Formula, Symmetry, System, Method, Remark, Result
anatase TiO2, -, "F–H complex (F_O–H_i), charge +2", DFT-r2SCAN, such values missed their lab check, "ΔEB(O 1s) w.r.t. perfect bulk (initial-state approx., 1 atom, 2.0 Å from defect center) 0.91 eV; ΔEB(O 1s) w.r.t. perfect bulk (initial-state approx., 1 atom, 2.1 Å from defect center) 0.08 eV; ΔEB(O 1s) w.r.t. perfect bulk (initial-state approx., 1 atom, 2.2 Å from defect center) 0.09 eV; ΔEB(O 1s) w.r.t. perfect bulk (initial-state approx., 1 atom, 2.7 Å from defect center) 0.14 eV; ΔEB(O 1s) w.r.t. perfect bulk (initial-state approx., 1 atom, 3.0 Å from defect center) 0.12 eV; average change in oxygen 1s binding energy from its perfect-crystal value for 2 atoms 3.6 Å from the defect center (initial-state approximation) 0.21 eV"
"near-interface V_O, SiO2 on Si-strained Si0.75Ge0.25(001)", -, "2.1 Å into the amorphous SiO2 from interface 2, at a site bonded to 2 Si", DFT-r2SCAN, one site in one model; the same calculation in HSE06 missed its lab check, effective correlation energy U_eff at charge state +1 -1.53 eV
gas-phase reaction Ti(OEt)4 + HF → TiF(OEt)3 + EtOH, -, -, ωB97M(2)//PBE0-D3(BJ), not checked against measurements, reaction enthalpy ΔHr at T = 298 K -44.8 kJ/mol
tetragonal HfO2, -, As replacing O (AsO), DD-RSH-CAM, an unsure finite-size correction; this method missed its lab check, transition level (+5/+7) above Ev 4.05 eV; transition level (+5/+7) below Ec 3.27 eV
low-density a-InGaZnO4 model with ρ = 5.24 g·cm⁻³, -, "Zn atom (neighbours O at 1.97, 1.98, 2.04 and 2.11 Å; H at 1.69 Å; nearest metal Zn at 2.93 Å; 1.69 Å from the defect) at interstitial H (charge 0; as H on metal; nearest metals Zn at 1.7 Å, In at 2.2 Å, Zn at 2.5 Å, Ga at 2.8 Å and In at 3.1 Å)", DFT-r2SCAN, a learned potential made the glass; the structure isn't a minimum in HSE06; this form is never the stable one in HSE06, spin-up minus spin-down s-electron count in the atomic PAW sphere -0.013 electrons; α minus β p-electron population in the atom's PAW sphere -0.004 electrons; on-site d spin population (PAW sphere) 0.096 electrons
"Ru(0001)-p(2×2)-O (θ = 1/4, hcp sites)", -, "B atom (bonded to 4 H and B, and to Ru of the surface) of intact adsorbed B2H6, coverage 0.99 per nm²", RPBE ΔSCF on r2SCAN+rVV10 geometries, "its lab check passed, but had no case like this; at best metastable, as a reacted form is lower", "B 1s BE (vs. EF, one-point calibration to experiment) 190.07 eV"
In-Ga-O in the amorphous phase (In:Ga at. ratio 1:1), -, "O atom (neighbours Ga at 2.02 Å (which has 5 O), In at 2.07 Å (5 O), In at 2.10 Å (5 O)), defect-free, quenched sample 1, 1 eV broadening, energy scale calibrated to ZnO's measured peak", r2SCAN with a full core hole, not checked against measurements; a learned potential made the glass, "O K-edge XANES peak height (absolute cross section, peak 1 of 4) 0.93 Mb; peak absorption cross section at the oxygen K edge (2nd peak out of 4) 0.57 Mb; O K-edge NEXAFS cross section at the 3rd of 4 maxima 0.72 Mb; σ_abs at the 4th of 4 O K-edge maxima 0.65 Mb"
LaSi2, I41/amd, stoichiometric crystal, PBEsol + transition-state theory with r2SCAN vibrations, the same calculation in r2SCAN missed its lab check on diffusion in compounds; leaves out a mechanism that could be faster; a lower path may exist, "local Arrhenius slope −kB ∂ln D/∂(1/T) at 300 °C for net-transport, non-tracer D of whole formula units within the basal plane 3.87 eV; log10 D of whole formula units (D in cm²/s, net transport, not tracer) at 100 °C, perpendicular to the c axis -53.5; log10 D of whole formula units (D in cm²/s, net transport, not tracer) at 300 °C, perpendicular to the c axis -35.2; log10 D of whole formula units (D in cm²/s, net transport, not tracer) at 400 °C, perpendicular to the c axis -30.1"
anatase TiO2 co-doped with 1 Ta on Ti and 1 N on O sites per 8 formula units, -, "lowest arrangement found, stress-free, space group Cm, the ideal anatase cell's axes a ≤ b, single domain at 0 K and fixed strain", DFT-PBEsol, the same calculation in r2SCAN+rVV10 missed its lab check, "differential permittivity along b averaged over fields from −1 to +1 MV/cm 72.7; induced polarization along b at 1 MV/cm (stiffer sense) 6.32 μC/cm²; energy-storage density W at E = 1 MV/cm (E ∥ b, stiffer polarity) 3.10 J/cm³; P_ind along b at 1 MV/cm (softer field polarity) 6.37 μC/cm²; stored energy density at 1 MV/cm along the b axis for the softer field polarity 3.12 J/cm³"
pristine (110) facet of Ta, -, "ordered monolayer of the carboxylic acid C5H10O2 (R-COOH → RCOO* + ½ H2, R = butyl), 3.72 molecules per nm², 2 per cell", rev-vdW-DF2, "this kind of calculation missed its lab check; such tilts were far too large; a carboxylate has bent over, and binds through its carbon too", average inclination of the tails to the substrate normal 53.5 degrees
pair of neutral Sc and Rh atoms in vacuum, -, "lowest electronic state found, relative to the separate atoms", scalar-relativistic LDA, not checked against measurements, pair potential V(r) at r = 1.2 Å 31.43 eV; pair potential V(r) at r = 1.3 Å 15.23 eV; pair potential V(r) at r = 1.4 Å 5.203 eV; pair potential V(r) at r = 1.5 Å -0.826 eV; pair potential V(r) at r = 1.6 Å -4.310 eV; pair potential V(r) at r = 1.8 Å -7.112 eV
Dy2O3, Ia-3, interstitial W, DFT-HSE06, a lower state may be missing; a further charge may be stable; this method missed its lab check, q_max (stable charge states) 6 e; lowest value of q among the stable charge states 0.00 e
4H-SiC, P63mc, "B on Si's site next to a vacancy of C, 4H polytype, charge 0, spin 1/2, on the hexagonal site of C and the quasi-cubic site of Si, about Cs symmetry, nucleus: Si with 3 C at 1.88 Å, with the most spin", DFT-HSE06, the isotropic part lacks core polarization, Fermi-contact hyperfine coupling a for silicon-29 -398 MHz; ²⁹Si anisotropic HFCC A_aniso (A∥ = A_iso + 2A_aniso) -51.3 MHz
"aqueous conversion of [Sn(NH2OH)(OH)4(H2O)] (distorted octahedral, singlet, ligand bound by 1 amine N, protonated at O on N) to [Sn(NH2OH)(OH)4] (trigonal bipyramidal, singlet, ligand bound by 1 amine N, protonated at O on N)", -, "balanced by liquid water; ligand, in any protonation state: hydroxylamine", ωB97M-V/SMD//B3LYP-D4 with no outer waters, not checked against measurements, ΔG° at 25 °C 9.0 kJ/mol
Co(CO)3(NO) adsorbed on α-quartz SiO2(0001) with 9.7 × 10¹⁴ geminal silanols per cm², -, "coverage 0.70 per nm², intact", r2SCAN+rVV10, this method missed its lab check, ΔE_ads (negative means binding) -0.51 eV
transition state for O diffusion into Al/Sc-terminated Al3Sc(111), -, "the most weakly bound atom of an adsorbed layer of 10.3 O atoms/nm² (9 per cell), with the others left on the surface, between its most stable site up to 2.15 Å deep and that 2.15 to 4.3 Å deep", rev-vdW-DF2, "the layer reconstructs the surface, and other reconstructions may be lower", "frequency ν of the softer of the two O vibrations perpendicular to the diffusion path, host held fixed 289 cm-1; frequency ν of the stiffer of the two O vibrations perpendicular to the diffusion path, host held fixed 489 cm-1"